Calculated properties

We ran r2SCAN-D4//ωB97X-D3(BJ) on the gas-phase ion-pair formation e⁻ + La(NH2)(NEtMe)2 → La(NH2)(NEtMe)⁺ + NEtMe⁻ + e⁻ (remark: not checked against measurements) and found that its thermochemical threshold at 0 K is 7.35 eV.

We ran r2SCAN-D4//ωB97X-D3(BJ) on the gas-phase dissociative ionization e⁻ + CrCp(CO)2(NO) → CrCp(CO)2⁺ + NO + 2 e⁻ (remark: not checked against measurements; the double hybrid and the other functionals disagree) and found that its thermochemical threshold at 0 K is 10.07 eV.

When the gas-phase dissociative ionization e⁻ + GeH3(SMe) → GeH3 + SMe⁺ (rearranged) + 2 e⁻ is calculated with ωB97M-V//ωB97X-D3(BJ) (remark: not checked against measurements), the thermochemical threshold at 0 K is 10.98 eV.

When the gas-phase dissociative ionization e⁻ + InMe2(iPr-amd) → InMe(iPr-amd) + CH3⁺ + 2 e⁻ (iPr-amd: N,N'-diisopropylacetamidinato) is calculated with B2GP-PLYP-D3(BJ)//ωB97X-D3(BJ) (remark: not checked against measurements), the thermochemical threshold at 0 K is 12.53 eV.

When the gas-phase dissociative ionization e⁻ + CoCp(CO)(NMe3) → Co(CO)(NMe3) + Cp⁺ + 2 e⁻ is calculated with B2GP-PLYP-D3(BJ)//ωB97X-D3(BJ) (remark: not checked against measurements; a ground state's spin is unsure; spin-contaminated; an electronic state is unsure), the thermochemical threshold at 0 K is 11.02 eV.

When the gas-phase dissociative ionization e⁻ + IrCp(vtms)(CO) → IrCp(vtms)⁺ + CO + 2 e⁻ (vtms: vinyltrimethylsilane) is calculated with PBE0-D3(BJ)//ωB97X-D3(BJ) (remark: not checked against measurements), the thermochemical threshold at 0 K is 8.59 eV.

When the gas-phase dissociative electron attachment e⁻ + PCl2(NiPr2) → PCl2 + NiPr2⁻ is calculated with B2GP-PLYP-D3(BJ)//ωB97X-D3(BJ) (remark: not checked against measurements), the thermochemical threshold at 0 K is 2.36 eV.

When the gas-phase dissociative ionization e⁻ + Mn(NH2)(CO)3 → Mn(NH2)(CO)2⁺ + CO + 2 e⁻ is calculated with B2GP-PLYP-D3(BJ)//ωB97X-D3(BJ) (remark: not checked against measurements), the thermochemical threshold at 0 K is 8.44 eV.

We ran CCSD(T)//ωB97X-D3(BJ) on the gas-phase dissociative electron attachment e⁻ + P(OEt)3 → P(OEt)2 + OEt⁻ (remark: not checked against measurements) and found that its thermochemical threshold at 0 K is 2.37 eV.

When the gas-phase ion-pair formation e⁻ + RhCp(NCMe) → Rh(NCMe)⁺ (rearranged) + Cp⁻ + e⁻ (NCMe: acetonitrile) is calculated with PBE0-D3(BJ)//ωB97X-D3(BJ) (remark: not checked against measurements), the thermochemical threshold at 0 K is 7.94 eV.

When the gas-phase dissociative electron attachment e⁻ + CuCl(PMe3) → Cu(PMe3) + Cl⁻ is calculated with CCSD(T)//ωB97X-D3(BJ) (remark: not checked against measurements), the thermochemical threshold at 0 K is 1.73 eV.

When the gas-phase dissociative ionization e⁻ + Hf(OMe)4(SMe2) → Hf(OMe)4⁺ + Me2S + 2 e⁻ is calculated with B2GP-PLYP-D3(BJ)//ωB97X-D3(BJ) (remark: not checked against measurements), the thermochemical threshold at 0 K is 9.66 eV.

We ran r2SCAN-D4//ωB97X-D3(BJ) on Cl⁻ production by DEA to gas-phase BCl2(NC4H8) with BCl(NC4H8) as the neutral fragment (ligand: pyrrolidino) (remark: not checked against measurements) and found that its thermochemical threshold at 0 K is 1.49 eV.

We ran PBE0-D3(BJ)//ωB97X-D3(BJ) on the gas-phase ion-pair formation e⁻ + RhCp(vtms)(CO) → RhCp(vtms)⁻ (rearranged) + CO⁺ + e⁻ (vtms: vinyltrimethylsilane) (remark: not checked against measurements) and found that its thermochemical threshold at 0 K is 14.84 eV.

When the gas-phase dissociative electron attachment e⁻ + Ge(MeCp)2 → Ge(MeCp) + MeCp⁻ is calculated with r2SCAN-D4//ωB97X-D3(BJ) (remark: not checked against measurements), the thermochemical threshold at 0 K is 1.02 eV.

We ran r2SCAN-D4//ωB97X-D3(BJ) on the gas-phase ion-pair formation e⁻ + MnCp(CO)2(NCMe) → MnCp(CO)2⁻ + MeCN⁺ + e⁻ (NCMe: acetonitrile) (remark: not checked against measurements; the double hybrid and the other functionals disagree) and found that its thermochemical threshold at 0 K is 11.47 eV.

When the gas-phase ion-pair formation e⁻ + CoEt(CO)4 → Co(CO)4⁻ + C2H5⁺ + e⁻ is calculated with PBE0-D3(BJ)//ωB97X-D3(BJ) (remark: not checked against measurements; the double hybrid and the other functionals disagree), the thermochemical threshold at 0 K is 7.03 eV.

We ran B2GP-PLYP-D3(BJ)//ωB97X-D3(BJ) on the gas-phase dissociative ionization e⁻ + MoCl4(thf)2 → MoCl4(thf) + THF⁺ + 2 e⁻ (thf: tetrahydrofuran) (remark: not checked against measurements) and found that its thermochemical threshold at 0 K is 10.16 eV.

When the gas-phase dissociative ionization e⁻ + CoCp(OH2) → Co(OH2) + Cp⁺ + 2 e⁻ is calculated with CCSD(T)//ωB97X-D3(BJ) (remark: not checked against measurements; a large triples correction), the thermochemical threshold at 0 K is 12.09 eV.

We ran r2SCAN-D4//ωB97X-D3(BJ) on the gas-phase dissociative ionization e⁻ + CoCp(CO)(NCMe) → CoCp(NCMe) + CO⁺ + 2 e⁻ (NCMe: acetonitrile) (remark: not checked against measurements; the double hybrid and the other functionals disagree; a ground state's spin is unsure) and found that its thermochemical threshold at 0 K is 15.35 eV.

We ran CCSD(T)//ωB97X-D3(BJ) on the gas-phase ion-pair formation e⁻ + PGMEA → CH3CHOC(O)CH3⁺ + CH2OMe⁻ (rearranged) + e⁻ (parent molecule: 1-methoxy-2-propyl acetate) (remark: not checked against measurements) and found that its thermochemical threshold at 0 K is 8.46 eV.

When the gas-phase dissociative ionization e⁻ + Hdmamp → CH3C(CH2)(CH3)OH + NMe2⁺ (rearranged) + 2 e⁻ (parent molecule: 1-dimethylamino-2-methyl-2-propanol) is calculated with PBE0-D3(BJ)//ωB97X-D3(BJ), the thermochemical threshold at 0 K is 9.09 eV.

We ran CCSD(T)//ωB97X-D3(BJ) on WCl5⁻ formation by electron attachment to gas-phase WFCl5 with loss of a neutral fluorine atom (remark: not checked against measurements; some of this molecule's thresholds have a large triples correction) and found that its thermochemical threshold at 0 K is 0.28 eV.

When the gas-phase dissociative ionization e⁻ + Ga(NH2)(NHtBu)2 → Ga(NHtBu)2⁺ + NH2 + 2 e⁻ is calculated with ωB97M-V//ωB97X-D3(BJ) (remark: not checked against measurements), the thermochemical threshold at 0 K is 9.57 eV.

We ran CCSD(T)//ωB97X-D3(BJ) on the gas-phase dissociative electron attachment e⁻ + AsCl2(OiPr) → AsCl2 + OiPr⁻ (remark: not checked against measurements) and found that its thermochemical threshold at 0 K is 1.56 eV.

We ran r2SCAN-D4//ωB97X-D3(BJ) on the gas-phase dissociative electron attachment e⁻ + BMe3(OMe2) → BMe2(OMe2)⁻ (as loosely held pieces) + CH3 (remark: not checked against measurements) and found that its thermochemical threshold at 0 K is 4.17 eV.

We ran CCSD(T)//ωB97X-D3(BJ) on the gas-phase dissociative electron attachment e⁻ + IrH(chd) → Ir(chd) + H⁻ (chd: 1,3-cyclohexadiene) (remark: not checked against measurements; some of this molecule's thresholds have a large triples correction) and found that its thermochemical threshold at 0 K is 3.03 eV.

We ran B2GP-PLYP-D3(BJ)//ωB97X-D3(BJ) on the gas-phase ion-pair formation e⁻ + Co(CO)2(NO)(thf) → Co(CO)(NO)(thf)⁻ (as loosely held pieces) + CO⁺ + e⁻ (thf: tetrahydrofuran) (remark: not checked against measurements) and found that its thermochemical threshold at 0 K is 14.58 eV.

We ran CCSD(T)//ωB97X-D3(BJ) on the gas-phase dissociative ionization e⁻ + Hf(NMe2)(OEt) → Hf(NMe2)⁺ + OEt + 2 e⁻ (remark: not checked against measurements; spin-contaminated; a structure keeps a stray imaginary mode) and found that its thermochemical threshold at 0 K is 11.22 eV.

When the gas-phase ion-pair formation e⁻ + Hf(OMe)4(NMe3) → Hf(OMe)4⁻ + NMe3⁺ + e⁻ is calculated with B2GP-PLYP-D3(BJ)//ωB97X-D3(BJ) (remark: not checked against measurements), the thermochemical threshold at 0 K is 9.37 eV.

We ran r2SCAN-D4//ωB97X-D3(BJ) on the gas-phase dissociative electron attachment e⁻ + ZrPh(OMe)3 → ZrPh(OMe)2⁻ + OCH3 (remark: not checked against measurements; a ground state's spin is unsure) and found that its thermochemical threshold at 0 K is 4.40 eV.

When Cl⁻ production by DEA to gas-phase NbCl5(NH3) with NbCl4(NH3) as the neutral fragment is calculated with CCSD(T)//ωB97X-D3(BJ) (remark: not checked against measurements), the thermochemical threshold at 0 K is -0.55 eV.